| formula | symmetry | theory | volume-normalised absorption cross-section of a small spherical particle in water over 400–700 nm [μm²/μm³] | volume-normalised absorption cross-section of a small spherical particle in water over 700–1350 nm [μm²/μm³] |
|---|---|---|---|---|
| CuRhLa₂Ge₂ | P6̄m2, no. 187 | DFT (r2SCAN) | 21 | 5.3 |
| Ga₇Mg | Fm3̄m, no. 225 | DFT (r2SCAN) | 2.4 | 0.56 |
| NbSc₂UC₄ | P2/m, no. 10 | DFT (r2SCAN) | 12 | 4.3 |
| Ti₄N₃S | P6₃/mmc, no. 194 | DFT (r2SCAN) | 31 | 3.2 |
| NiCo₇ | Fm3̄m, no. 225 | DFT (r2SCAN) | 14 | 3.6 |
| Cu₃Ba | R3̄m, no. 166 | DFT (r2SCAN) | 23 | 6.8 |
| GaInAu₅ | P4/mmm, no. 123 | DFT (r2SCAN) | 22 | 2.4 |
| Bi₃O₅ | C2/m, no. 12 | DFT (r2SCAN) | 3.1 | 8.4 |
| Mg₇La₄Ge₆ | C2/m, no. 12 | DFT (r2SCAN) | 12 | 4.0 |
| Ir₃SrGe₇ | R3̄c, no. 167 | DFT (r2SCAN) | 8.9 | 3.5 |
| Pt₃Hf₂ | I4/mmm, no. 139 | DFT (r2SCAN) | 11 | 9.6 |
| La2ScAl2 | P4/mbm | DFT (r2SCAN) | 21 | 6.5 |
| InZnCuTi | Pmmm, no. 47 | DFT (r2SCAN) | 15 | 6.2 |
| Pd₉Ti₂Y | P4/mmm, no. 123 | DFT (r2SCAN) | 8.9 | 1.9 |
| Pd₂YLa | P2₁/m, no. 11 | DFT (r2SCAN) | 19 | 7.6 |
| IrRhY₂Si₄ | Amm2, no. 38 | DFT (r2SCAN) | 21 | 6.9 |